Simulation summary

crystal; symmetry; case; theory; remark; energy of formation [eV]
LiZrRhSn; #216; neutral rhodium monovacancy, 32 atoms per supercell, pure elements as reference; SOGGA11; doubtful: it includes the strain energy of another functional's geometry; 3.6
Si8C7Ge; #216; neutral germanium-on-silicon antisite defect (3-fold site), 64 atoms per supercell, pure elements as reference; TPSS; doubtful: it includes the strain energy of another functional's geometry; 1.2
LaNiAl4Ge2; #166; neutral lanthanum monovacancy, 32 atoms per supercell, pure elements as reference; HSE06; doubtful: it includes the strain energy of another functional's geometry; 4.4
Nb4VN5; #187; neutral vanadium monovacancy, 40 atoms per supercell, pure elements as reference; PBEsol; -; 4.2
CaCo2As2; #139; neutral arsenic monovacancy, 25 atoms per supercell, pure elements as reference; LDA; doubtful: it includes the strain energy of another functional's geometry; 3.7
YSc3Al2N6; #12; neutral nitrogen monovacancy (next to 3 Al, 2 Sc and 1 Y), 36 atoms per supercell, pure elements as reference; HSE06; doubtful: it includes the strain energy of another functional's geometry; 3.6
Ti3Sn; #223; neutral titanium-on-tin antisite defect, 32-atom cell, Sn-rich growth conditions; PET-OMAD-S (machine-learned potential); -; 1.9
Ta2RuAl3; #194; neutral ruthenium monovacancy, 36 atoms per supercell, pure elements as reference; MACE-MPA-0 (machine-learned potential); -; 2.1